When Al solute in cubic rhodium metal (#225) is calculated with optB86b-vdW on r2SCAN geometries (remark: the same calculation in r2SCAN missed its lab check on differences between solutes), the equilibrium activation enthalpy of vacancy-assisted diffusion, with its most stable site as the zero of energy is 3.64 eV. We ran optB86b-vdW on r2SCAN geometries on Si solute in hexagonal titanium (#194) (remark: the same calculation in r2SCAN missed its lab check on differences between solutes) and found that its equilibrium activation enthalpy of vacancy-assisted diffusion, with its most stable site as the zero of energy is 3.17 eV. We ran DFT-r2SCAN on Ru solute in cubic molybdenum (#229) (remark: this method missed its lab check on differences between solutes) and found that its equilibrium activation enthalpy of vacancy-assisted diffusion, with its most stable site as the zero of energy is 3.95 eV. We ran PBEsol on r2SCAN geometries on W solute in cubic copper (#225) (remark: the same calculation in r2SCAN missed its lab check on differences between solutes) and found that its equilibrium activation enthalpy of vacancy-assisted diffusion, with its most stable site as the zero of energy is 2.33 eV. We ran RPBE on r2SCAN geometries on Cu solute in hexagonal osmium (#194) (remark: the same calculation in r2SCAN missed its lab check on differences between solutes) and found that its equilibrium activation enthalpy of vacancy-assisted diffusion, with its most stable site as the zero of energy is 5.47 eV. We ran optB86b-vdW on r2SCAN geometries on W solute in hexagonal zirconium (#194) (remark: the same calculation in r2SCAN missed its lab check on differences between solutes) and found that its equilibrium activation enthalpy of vacancy-assisted diffusion, with its most stable site as the zero of energy is 2.76 eV. We ran PBEsol on r2SCAN geometries on Ru solute in cubic tungsten (#223) (remark: the same calculation in r2SCAN missed its lab check on differences between solutes) and found that its equilibrium activation enthalpy of vacancy-assisted diffusion, with its most stable site as the zero of energy is 6.63 eV. We ran optB86b-vdW on r2SCAN geometries on dissolved Na in Ir (Fm-3m) (remark: the same calculation in r2SCAN missed its lab check on differences between solutes) and found that its equilibrium activation enthalpy of vacancy-assisted diffusion, with its most stable site as the zero of energy is 4.16 eV. When W solute in hexagonal hafnium (#194) is calculated with RPBE on r2SCAN geometries (remark: the same calculation in r2SCAN missed its lab check on differences between solutes), the equilibrium activation enthalpy of vacancy-assisted diffusion, with its most stable site as the zero of energy is 2.95 eV. We ran PBEsol on r2SCAN geometries on Mo solute in hexagonal ruthenium (#194) (remark: the same calculation in r2SCAN missed its lab check on differences between solutes) and found that its equilibrium activation enthalpy of vacancy-assisted diffusion, with its most stable site as the zero of energy is 5.43 eV. We ran optB86b-vdW on r2SCAN geometries on Si solute in hexagonal rhenium (#194) (remark: the same calculation in r2SCAN missed its lab check on differences between solutes) and found that its equilibrium activation enthalpy of vacancy-assisted diffusion, with its most stable site as the zero of energy is 4.53 eV. We ran optB86b-vdW on r2SCAN geometries on dissolved Na in Ta (Im-3m) (remark: the same calculation in r2SCAN missed its lab check on differences between solutes) and found that its equilibrium activation enthalpy of vacancy-assisted diffusion, with its most stable site as the zero of energy is 3.45 eV.